{"compound": "PbSnSSe", "space_group": "Pmm2", "system": "Cl substituting for Se, 1 in 8", "method": "PBE", "ΔE_sub [eV]": -0.21}
{"compound": "CaInAl₂As", "space_group": "P3m1", "system": "Zn_Al center (4-fold site), 1 out of 12", "method": "PBE", "ΔE_sub [eV]": -0.05}